Calculated properties

Formula  System  Method  Remark  Result
(101) surface of α-cristobalite SiO<sub>2</sub> with 4.9 Q³ silanols/nm²  band of the antisymmetric deformation of CH3 bonded to N (8 modes per cell) at the reacting site after the step O-H* + HfCp(NMe2)3 → O-Hf(C5H5)(NMe2)2* + HNMe2, A<sub>cell</sub> = 1.6 nm²  r2SCAN+rVV10  such values missed their lab check in r2SCAN+rVV10; the product may have lower forms  intensity-weighted band center in the harmonic approximation 1482 1/cm; harmonic band position after H → D exchange 1064 1/cm
4H-silicon carbide  lanthanum dopant on a silicon site (La<sub>Si</sub>), 1×10²⁰ cm⁻³ defects of charge -1 on quasi-cubic Si sites of the 4H lattice, mean over crystal directions, ignoring scattering by free carriers  r2SCAN + T-matrix and Boltzmann transport  this method missed its lab check on dopants that give free carriers  phonon thermal conductivity at 300 K with the defect's mass mismatch but unchanged force constants 159 W/(m·K)
monoclinic hafnium oxide  titanium dopant on a hafnium site neighboring a vacant hafnium site (Ti<sub>Hf</sub>–Va<sub>Hf</sub>), lowest-energy structure on the migration pathway  GGA-PBEsol  a rival form or path lies close; not checked against measurements  lowest principal elastic dipole moment at charge -4 and E<sub>F</sub> = E<sub>v</sub> (positive sign: defect expands the lattice) -1.5 eV; middle eigenvalue of the elastic dipole tensor, charge state -4, E<sub>F</sub> at the valence band maximum (positive for lattice expansion) 6.7 eV; largest principal value of the elastic dipole tensor in charge state -4 with the Fermi level at the VBM (positive for lattice expansion) 20.2 eV
hexagonal wurtzite GaN containing scandium on 33.3% of cation sites, arranged as whole columns along [0001]  Ga<sub>32</sub>Sc<sub>16</sub>N<sub>48</sub> supercell, zero stress  r²SCAN  -  cell length a 3.304 Å; c-axis lattice parameter 5.208 Å
amorphous In-Ga-Zn-O (In:Ga:Zn = 1:1:2)  Zn atom (bonded to 4 O; 3.22 Å from the defect) at an O vacancy holding one H (charge -1; as H on metal; the missing O was bonded to 1 In, 1 Ga and 2 Zn; nearest metals In at 1.7 Å, In at 2.1 Å, Zn at 2.2 Å, Ga at 2.7 Å and Zn at 3.2 Å)  r²SCAN  not checked against measurements; a learned potential made the glass; metals trap two of the electrons, and in HSE06 such forms are almost never as stable as charge +1; includes a lasting rearrangement of the glass; without the cell's charged background, about 0.2 eV higher per unit of positive charge; with the core hole its sign may differ  initial-state Zn 1s binding energy relative to the average for zinc in the defect-free film -0.20 eV; ΔE<sub>B</sub>(Zn 1s, initial state) with respect to the same site in the defect-free cell -0.05 eV
the aqueous cleavage of the B-N bond of B(NH2)(OH)-NHB(NH2)2 (a cluster model of boron nitride) by HF with H3O⁺  3 further explicit waters, etchant at 1 mol/L, its parts already together, associative path  r2SCAN-D4/SMD//B3LYP-D4  this method missed its lab check; the change with temperature is unreliable; probably overstates the barrier, as another protonated group would leave first; rough, as its top isn't a saddle  lg(k/s⁻¹) per bond from Eyring theory at 80 °C and c(preassociated etchant) = 1 mol/L 3.4
4-atom titanium cluster on the bare (001) face of β-Mo<sub>2</sub>N  prior to any reaction with the substrate  GGA-PBEsol  the same calculation in r2SCAN+rVV10 missed its lab check; rests on an intact structure that is metastable against reacting with the surface  energy of the heaped or upright form less the flat-lying form 2.87 eV
beta-silicon nitride  beryllium dopant on a silicon site (Be<sub>Si</sub>), defect charge of -2  HSE  -  shortest Be–N interatomic distance 1.73 Å; Be–N stretching force constant for the nearest N atom 4.1 eV/Å²; Be–N distance to the 2nd nearest N atom 1.74 Å; bond-stretching force constant between beryllium and its 2nd closest nitrogen atom 3.7 eV/Å²; Be–N distance (3rd to 4th nearest N atoms) 1.75 Å; spring constant for stretching between beryllium and the 3rd to 4th closest nitrogen atoms 3.4 eV/Å²